DFT results

PBEsol on rescaled r2SCAN geometries predicts that titanium(III) nitride (Fm-3m, No. 225) (remark: not checked against measurements) has a ballistic conductance per cross-sectional area of the bulk crystal for [110] transport at 300 K of 1.27 ×10¹⁵ S/m².

RPBE on rescaled r2SCAN geometries gives ruthenium monosilicide (Pm-3m, No. 221) (remark: not checked against measurements) a ballistic conductance per cross-sectional area of the bulk crystal for [10-1] transport at 300 K of 0.441 ×10¹⁵ S/m².

r2SCAN on rescaled PBEsol geometries gives cobalt monoaluminide (Pm-3m, No. 221) (remark: not checked against measurements) a ballistic conductance per cross-sectional area of the bulk crystal for [10-1] transport at 300 K of 0.379 ×10¹⁵ S/m².

r2SCAN meta-GGA gives AlIr (Pm-3m, No. 221) (remark: not checked against measurements) a ballistic conductance per cross-sectional area of the bulk crystal for [010] transport at 300 K of 0.322 ×10¹⁵ S/m².